Computed values

- C9H10CoO9 in P-1: r2SCAN+U+rVV10 electron effective mass at 9° from c* 1.9 m0, me* (10° from [110]) 4.0 m0, me* (11° from [11̄0]) 7.7 m0
- triclinic C₉H₁₂O₃ in P1̄: r2SCAN+rVV10 me* (4° from [11̄0]) 1.9 m0, me* (2° from [110]) 4.4 m0
- SrAcScO4 in I4mm: r2SCAN meta-GGA ab-plane effective electron mass 0.51 m0, electron effective mass along c 0.78 m0
- monoclinic Li₂BaThBr₈ in P2/m: r2SCAN+rVV10 me* along b 12 m0, me* (6° from [101]) 15 m0
- monoclinic Sr₂PdZrO₆ in P2₁/c: r2SCAN meta-GGA conduction-band effective mass normal to the (001) plane 0.39 m0, electron m* (∥ a) 0.56 m0, me* along b 0.57 m0
- orthorhombic RbAs in P2₁2₁2₁: r2SCAN+rVV10 electron m* (∥ a) 0.26 m0, electron effective mass along c 0.69 m0, me* along b 1.5 m0
- FePO4 in P6422: r2SCAN+U ab-plane effective electron mass 12 m0
- monoclinic Rb₃Ac₂ScS₆ in C2/m: r2SCAN+rVV10 me* along b 0.62 m0, me* (13° from [101]) 0.66 m0, me* (8° from [101̄]) 0.97 m0
- monoclinic C₆H₆N₂O in P2₁/c: r2SCAN+rVV10 electron mass 16° off the a-axis 4.5 m0, me* along b 12 m0, electron effective mass at 16° from c* 20 m0
- rhombohedral CsBe₂AcF₈ in R3̄: r2SCAN meta-GGA ab-plane effective electron mass 0.55 m0, electron effective mass along c 0.56 m0
- tetragonal CaAcCr₂O₈ in I4̄m2: r2SCAN+U electron effective mass along c 1.6 m0
- monoclinic SrAl₂GeO₆ in C2/c: r2SCAN meta-GGA me* (7° from [101]) 0.43 m0, me* along b 0.46 m0, electron m* at 21° relative to the c axis 0.47 m0